Computed values

| formula | symmetry | system | method | remark | calculated widest gap in the density of states around EF [eV] |
|---|---|---|---|---|---|
| wolframite-type scandium tantalate | - | Pt replacing Sc, Pt doping level: 12.5% | DFT-r2SCAN | doubtful | 1.402 |
| LiH2OCl | Pmma | S substituting for Cl, 1 in 8 | DSH | doubtful | 4.540 |